First-principles data

In the lab, InSe (phase not stated) shows a band gap of 1.25 eV. Calculations on InSe (space group Cmcm) with HSE06+D3 yield a calculated VBM–CBM gap of 1.3 eV.
With vdW-DF3-opt2, we obtain for a (010) slab of Te3TiZr (space group P2_1/m) (3.8 Å film) a calculated VBM–CBM gap of 0.0 eV.
With r2SCAN+SOC, we obtain for Ge6Nb2Ta (space group C222) a calculated VBM–CBM gap of 0.0 eV.
Calculations on the (010) surface of Rb2HOCl (space group P21/m) (4.4 Å film) with GGA-PBEsol yield a calculated VBM–CBM gap of 3.2 eV.
With GGA-PBEsol, we obtain for a (010) slab of ordered Mg0.5Cd0.5S0.75Se0.25 (space group Cm) (10.3 Å film) a calculated VBM–CBM gap of 2.2 eV.
With HSE06, we obtain for a (100) slab of CuGaSi2Sr (space group I-4m2) (6.4 Å film) a calculated VBM–CBM gap of 0.0 eV.
Calculations on Cs2ThI4Br2 (space group I4/mmm) with HSE06 yield a calculated VBM–CBM gap of 4.1 eV.
With mBEEF, we obtain for a (100) slab of AgAu4Sn (space group C2/m) (9.6 Å film) a calculated VBM–CBM gap of 0.0 eV.
Calculations on the (11-20) surface of Mn2Fe2Co (space group R3m) (4.8 Å film) with HSE06 yield a calculated VBM–CBM gap of 0.0 eV.
With HSE06, we obtain for a (110) slab of Bi2HgSn (space group Fm-3m) (13.5 Å film) a calculated VBM–CBM gap of 0.0 eV.
With HSE06, we obtain for the (110) surface of InGeI3 (space group Cmcm) (4.1 Å film) (remark: doubtful: the cell's symmetry or starting geometry may have kept it from a lower structure) a calculated VBM–CBM gap of 1.8 eV.
With HSE06, we obtain for a (100) slab of Hf3N7Ti2Zr2 (space group C2/m) (9.8 Å film) a calculated VBM–CBM gap of 0.0 eV.
With HSE06, we obtain for a (010) slab of double perovskite Ca2MgO6W (8.3 Å film) a calculated VBM–CBM gap of 3.6 eV.
Calculations on Cl2CuLi4N (space group Immm) with MS0 yield a calculated VBM–CBM gap of 1.7 eV.
With HSE06, we obtain for a (100) slab of Co2Ge3O8 (space group C2/m) (14.3 Å film) (remark: doubtful: two programs disagree under PBEsol) a calculated VBM–CBM gap of 3.7 eV.
Calculations on a (010) slab of ordered Hg0.25Zn0.75S0.25Se0.75 (space group Cm) (4.0 Å film) with HSE06 yield a calculated VBM–CBM gap of 3.0 eV.